Simulation summary

MgPd5Pt2 in Pbam by r2SCAN meta-GGA => interband part of Im ε(ω) at a photon energy of 0.5 eV 135, interband part of Im ε(ω) at a photon energy of 0.75 eV 73, interband part of Im ε(ω) at a photon energy of 1 eV 50, interband part of Im ε(ω) at a photon energy of 1.25 eV 37, interband part of Im ε(ω) at a photon energy of 1.5 eV 31, interband part of Im ε(ω) at a photon energy of 2 eV 20
Sr3Au2As4 in C2/m by r2SCAN+rVV10 => interband part of Im ε(ω) at a photon energy of 3 eV 11, interband part of Im ε(ω) at a photon energy of 5 eV 5.8
Ca<sub>3</sub>Au<sub>2</sub>Sn<sub>3</sub> in Cmcm, orthorhombic by r2SCAN meta-GGA => interband part of Im ε(ω) at a photon energy of 0.5 eV 22, interband part of Im ε(ω) at a photon energy of 0.75 eV 20, interband part of Im ε(ω) at a photon energy of 1 eV 18, interband part of Im ε(ω) at a photon energy of 1.25 eV 16, interband part of Im ε(ω) at a photon energy of 1.5 eV 16, interband part of Im ε(ω) at a photon energy of 2 eV 20
NbMoSi in P-62m, hexagonal by r2SCAN meta-GGA => interband part of Im ε(ω) at a photon energy of 3 eV 24, interband part of Im ε(ω) at a photon energy of 5 eV 11
Ba<sub>2</sub>Ag<sub>4</sub>Zn<sub>3</sub>Sn in P-4m2, tetragonal by r2SCAN meta-GGA => interband part of Im ε(ω) at a photon energy of 3 eV 4.0, interband part of Im ε(ω) at a photon energy of 5 eV 4.0
Pd2AgCd3 in P4/mmm by r2SCAN meta-GGA => interband part of Im ε(ω) at a photon energy of 3 eV 8.0, interband part of Im ε(ω) at a photon energy of 5 eV 4.2
Ba<sub>4</sub>Sb<sub>3</sub> in I-43d, cubic by r2SCAN+rVV10 => interband part of Im ε(ω) at a photon energy of 0.5 eV 17, interband part of Im ε(ω) at a photon energy of 0.75 eV 12, interband part of Im ε(ω) at a photon energy of 1 eV 4.5, interband part of Im ε(ω) at a photon energy of 1.25 eV 1.2, interband part of Im ε(ω) at a photon energy of 1.5 eV 0.45, interband part of Im ε(ω) at a photon energy of 2 eV 6.5
Sc<sub>2</sub>TiCu in P4/mmm, tetragonal by r2SCAN meta-GGA => interband part of Im ε(ω) at a photon energy of 3 eV 8.7, interband part of Im ε(ω) at a photon energy of 5 eV 5.7
Sc3Zr3TaN8 in R-3m by r2SCAN meta-GGA => interband part of Im ε(ω) at a photon energy of 3 eV 7.1, interband part of Im ε(ω) at a photon energy of 5 eV 4.5
CaZn<sub>4</sub> in I4/mmm, tetragonal by r2SCAN meta-GGA => interband part of Im ε(ω) at a photon energy of 3 eV 4.7, interband part of Im ε(ω) at a photon energy of 5 eV 4.5
SrPdSi<sub>3</sub> in I4mm, tetragonal by r2SCAN meta-GGA => interband part of Im ε(ω) at a photon energy of 0.5 eV 58, interband part of Im ε(ω) at a photon energy of 0.75 eV 47, interband part of Im ε(ω) at a photon energy of 1 eV 38, interband part of Im ε(ω) at a photon energy of 1.25 eV 25, interband part of Im ε(ω) at a photon energy of 1.5 eV 14, interband part of Im ε(ω) at a photon energy of 2 eV 11
Ca<sub>2</sub>Pt<sub>2</sub>In<sub>3</sub> in C2/m, monoclinic by r2SCAN meta-GGA => interband part of Im ε(ω) at a photon energy of 0.5 eV 45, interband part of Im ε(ω) at a photon energy of 0.75 eV 35, interband part of Im ε(ω) at a photon energy of 1 eV 36, interband part of Im ε(ω) at a photon energy of 1.25 eV 32, interband part of Im ε(ω) at a photon energy of 1.5 eV 21, interband part of Im ε(ω) at a photon energy of 2 eV 16
Zr<sub>3</sub>RhAu<sub>2</sub>Al<sub>3</sub> in P-62m, hexagonal by r2SCAN meta-GGA => interband part of Im ε(ω) at a photon energy of 0.5 eV 40, interband part of Im ε(ω) at a photon energy of 0.75 eV 31, interband part of Im ε(ω) at a photon energy of 1 eV 32, interband part of Im ε(ω) at a photon energy of 1.25 eV 31, interband part of Im ε(ω) at a photon energy of 1.5 eV 27, interband part of Im ε(ω) at a photon energy of 2 eV 19
LaIr<sub>2</sub>Al<sub>9</sub> in I4<sub>1</sub>/amd, tetragonal by r2SCAN meta-GGA => interband part of Im ε(ω) at a photon energy of 0.5 eV 85, interband part of Im ε(ω) at a photon energy of 0.75 eV 51, interband part of Im ε(ω) at a photon energy of 1 eV 39, interband part of Im ε(ω) at a photon energy of 1.25 eV 33, interband part of Im ε(ω) at a photon energy of 1.5 eV 27, interband part of Im ε(ω) at a photon energy of 2 eV 26
Ag<sub>7</sub>In<sub>2</sub>Sn<sub>2</sub> in C2/m, monoclinic by r2SCAN meta-GGA => interband part of Im ε(ω) at a photon energy of 3 eV 7.9, interband part of Im ε(ω) at a photon energy of 5 eV 2.9
La<sub>5</sub>IrS<sub>4</sub> in I4/mmm, tetragonal by r2SCAN+rVV10 => interband part of Im ε(ω) at a photon energy of 3 eV 7.3, interband part of Im ε(ω) at a photon energy of 5 eV 5.1
Ca2Pd3GaAl4 in P-4m2 by r2SCAN meta-GGA => interband part of Im ε(ω) at a photon energy of 0.5 eV 92, interband part of Im ε(ω) at a photon energy of 0.75 eV 50, interband part of Im ε(ω) at a photon energy of 1 eV 41, interband part of Im ε(ω) at a photon energy of 1.25 eV 28, interband part of Im ε(ω) at a photon energy of 1.5 eV 18, interband part of Im ε(ω) at a photon energy of 2 eV 12
Y<sub>3</sub>CoAl<sub>3</sub>Ge<sub>2</sub> in P-62m, hexagonal by r2SCAN meta-GGA => interband part of Im ε(ω) at a photon energy of 0.5 eV 12, interband part of Im ε(ω) at a photon energy of 0.75 eV 5.8, interband part of Im ε(ω) at a photon energy of 1 eV 13, interband part of Im ε(ω) at a photon energy of 1.25 eV 18, interband part of Im ε(ω) at a photon energy of 1.5 eV 22, interband part of Im ε(ω) at a photon energy of 2 eV 21
YAu5 in F-43m by r2SCAN meta-GGA => interband part of Im ε(ω) at a photon energy of 0.5 eV 118, interband part of Im ε(ω) at a photon energy of 0.75 eV 53, interband part of Im ε(ω) at a photon energy of 1 eV 23, interband part of Im ε(ω) at a photon energy of 1.25 eV 19, interband part of Im ε(ω) at a photon energy of 1.5 eV 21, interband part of Im ε(ω) at a photon energy of 2 eV 18
Mg<sub>6</sub>Ir<sub>3</sub>Zn in C2/m, monoclinic by r2SCAN meta-GGA => interband part of Im ε(ω) at a photon energy of 0.5 eV 48, interband part of Im ε(ω) at a photon energy of 0.75 eV 32, interband part of Im ε(ω) at a photon energy of 1 eV 29, interband part of Im ε(ω) at a photon energy of 1.25 eV 25, interband part of Im ε(ω) at a photon energy of 1.5 eV 25, interband part of Im ε(ω) at a photon energy of 2 eV 15
HfNi<sub>4</sub>Al<sub>3</sub> in P4/mmm, tetragonal by r2SCAN meta-GGA => interband part of Im ε(ω) at a photon energy of 3 eV 13, interband part of Im ε(ω) at a photon energy of 5 eV 10
Ti<sub>3</sub>FePd<sub>2</sub>Al<sub>3</sub> in P-62m, hexagonal by r2SCAN meta-GGA => interband part of Im ε(ω) at a photon energy of 0.5 eV 36, interband part of Im ε(ω) at a photon energy of 0.75 eV 37, interband part of Im ε(ω) at a photon energy of 1 eV 36, interband part of Im ε(ω) at a photon energy of 1.25 eV 29, interband part of Im ε(ω) at a photon energy of 1.5 eV 28, interband part of Im ε(ω) at a photon energy of 2 eV 22
Sc<sub>3</sub>CuAu<sub>2</sub> in P4/mmm, tetragonal by r2SCAN meta-GGA => interband part of Im ε(ω) at a photon energy of 3 eV 7.5, interband part of Im ε(ω) at a photon energy of 5 eV 8.3
AgIn2Sn in P4/mmm by r2SCAN meta-GGA => interband part of Im ε(ω) at a photon energy of 3 eV 5.4, interband part of Im ε(ω) at a photon energy of 5 eV 1.5